{"compound": "AlTiBi2O6", "space_group": "Fm-3m", "method": "SevenNet-l3i5 (machine-learned potential)", "lowest optical phonon at the zone centre (negative if imaginary) [cm⁻¹]": -182.1}
{"compound": "Li2NbAsO6", "space_group": "R3", "system": "+1.5% uniaxial strain along [0001]", "method": "DFT (PBEsol)", "mean transverse strain [%]": -0.085}
{"compound": "ZrHf2SiO8", "space_group": "I-4m2", "system": "(001) in-plane biaxial strain of -0.75%", "method": "DFT (r2SCAN)", "hole mass (harmonic mean over directions) [m_e]": 2.636, "energy relative to the unstrained cell [meV/atom]": 1.842, "mean in-plane stress, positive in tension [GPa]": -2.922}
{"compound": "Ni2PdFe2Mn", "space_group": "Cm", "method": "DFT (PBEsol)", "net moment [μB per atom]": 1.70}
{"compound": "ordered W0.5Mo0.5N", "space_group": "P63/mmc", "method": "DFT (LDA)", "remark": "doubtful: it includes the strain energy of another functional's geometry", "energy of formation [eV per atom]": -0.90}
{"compound": "In2TlP3", "space_group": "P3m1", "method": "DFT (PBEsol)", "remark": "doubtful", "shear modulus (Hill average) [GPa]": 26.99, "Young's modulus (Hill average) [GPa]": 70.78, "elastic constant C11 [GPa]": 103.9, "elastic constant C12 [GPa]": 48.24, "elastic constant C13 [GPa]": 35.45, "elastic constant C33 [GPa]": 115.9}
{"compound": "PbSi2C2Sn", "space_group": "Imm2", "method": "DFT (PBEsol)", "volume [Å³ per atom]": 17.0}
{"compound": "AgCs2AsI6", "space_group": "Fm-3m", "system": "at 2 gigapascals", "method": "DFT (PBE)", "volume [Å³ per atom]": 38.3}